DFT results

We ran r2SCAN+rVV10 on r2SCAN geometries on one impact of a neutral 25 eV Ar atom on initially bare Si(100), with buckled dimers (p(2×2)), after adding 8.5 F per nm² (incident along the normal, on a line that passes 0.78 Å from F 1.4 Å above the top and 0.24 Å from Si 0.1 Å below the top, slab at 0 K) (remark: not checked against measurements; one trajectory, not a mean) and found that its post-impact energy of the relaxed slab and all species leaving it, kinetic energy excluded, with respect to the original slab and the isolated projectile is 6.50 eV.
When one impact of a neutral 15 eV He atom on pristine tungsten (100) surface (incidence along the surface normal, lateral distance 1.21 Å to one W at the top and 1.58 Å to another W at the top, slab temperature 0 K) is calculated with PBEsol on r2SCAN geometries (remark: not checked against measurements; one trajectory, not a mean; too near zero to tell its sign), the post-impact energy of the relaxed slab and all species leaving it, kinetic energy excluded, with respect to the original slab and the isolated projectile is -0.11 eV.
When one impact of a neutral 25 eV Ar atom on α-cristobalite SiO2(101) slab terminated by 2.4 OSiMe3 per nm² and 2.4 OH per nm² (incident along the normal, on a line that passes 1.79 Å from H 0.4 Å above the top and 1.19 Å from H 0.1 Å below the top, slab at 0 K) is calculated with DFT-r2SCAN (remark: not checked against measurements; a longer run might end differently; one trajectory, not a mean), the post-impact energy of the relaxed slab and all species leaving it, kinetic energy excluded, with respect to the original slab and the isolated projectile is 0.28 eV.